{"formula": "tetragonal BaYbCu2Se2F2", "sg": "#99", "xc": "SevenNet-l3i5 (machine-learned potential)", "lowest optical phonon at the zone centre (negative if imaginary) [cm⁻¹]": 37.97}
{"formula": "monoclinic CuInW2O8", "sg": "#15", "xc": "HSE06 hybrid DFT", "theoretical band gap [eV]": 1.61}
{"formula": "rhombohedral MgCd3STe3", "sg": "#160", "xc": "PET-OMat-S (machine-learned potential)", "remark": "without LO-TO splitting", "highest zone-center phonon frequency [cm⁻¹]": 271}
{"formula": "rhombohedral lithium metaniobate", "sg": "#161", "case": "+4.5% shear deformation between [0001] and [11-20]", "xc": "PET-MAD-S 1.6 (machine-learned potential)", "energy relative to the unstrained cell [meV/atom]": 3.609, "shear stress [GPa]": 2.539}
{"formula": "trigonal Sn2GeSe6", "sg": "#164", "xc": "HSE06 hybrid DFT", "theoretical smallest direct gap [eV]": 1.058}
{"formula": "trigonal VSn2Pt2S10", "sg": "#164", "xc": "PBEsol+SOC", "net magnetic moment [μB per atom]": 0.00}
{"formula": "rhombohedral LaH2Br", "sg": "#166", "case": "at the lattice parameters of LaH2I", "xc": "r2SCAN+rVV10", "theoretical band gap [eV]": 2.64}
{"formula": "CoNiAg2", "sg": "P-6m2", "xc": "EAM (force field)", "bulk modulus [GPa]": 134}